DFT results

* MoCo7 (space group P-6m2): HSE12s (remark: doubtful: the cell isn't fully relaxed) volume 14.1 Å³/atom
* TiCaBr5 (space group C2/c, No. 15): SevenNet-0 (machine-learned potential) formation energy -1.62 eV/atom